## 3C-gallium(III) phosphide, substitutional Si impurity at the Ga site next to the H interstitial, charge +1, spin 1/2, about C3v symmetry, nucleus: P with 1 H at 1.62 Å and 3 Ga at 2.34 Å, with the most spin
r2SCAN on HSE06 geometries results
remark: this charge is never the stable one; the isotropic part lacks core polarization
A_iso(³¹P): 355 MHz
³¹P anisotropic hyperfine coupling constant b (A∥ = a + 2b): 155 MHz

## zinc blende indium(III) phosphide, substitutional Pt impurity at the In site, charge +1, spin 1, about Cs symmetry, nucleus: P with 1 Pt at 2.32 Å and 3 In at 2.61 to 2.64 Å, 2.32 Å from the atom with the most spin
PBEsol on HSE06 geometries results
remark: the ground state is unsure; rough, as it's sensitive to the k-mesh; the isotropic part lacks core polarization; in a test radical the isotropic part was over 25% off the all-electron value
A_iso(³¹P): 17.7 MHz
³¹P anisotropic hyperfine coupling constant b (A∥ = a + 2b): -7.52 MHz

## 4H-silicon carbide [P63mc], substitutional P impurity at the C site next to a substitutional vanadium impurity at the Si site, 4H polytype, charge +1, spin 1/2, on the quasi-cubic site of C and the quasi-cubic site of Si, about Cs symmetry, nucleus: P with 3 Si at 2.17 Å and 1 V at 2.31 Å, part of the defect, 2.31 Å from the atom with the most spin
PBEsol on HSE06 geometries results
remark: the isotropic part lacks core polarization; in a test radical the isotropic part was over 25% off the all-electron value
A_iso(³¹P): -62.3 MHz
³¹P anisotropic hyperfine coupling constant b (A∥ = a + 2b): -1.65 MHz

## wurtzite gallium(III) nitride, substitutional Li impurity at the Ga site next to a substitutional P impurity at the N site, charge -1, spin 1/2, about C3v symmetry, nucleus: P with 3 Ga at 2.24 Å and 1 Li at 2.37 Å, part of the defect and with the most spin
DFT-HSE06 results
remark: the isotropic part lacks core polarization
A_iso(³¹P): 582 MHz
³¹P anisotropic hyperfine coupling constant b (A∥ = a + 2b): 200 MHz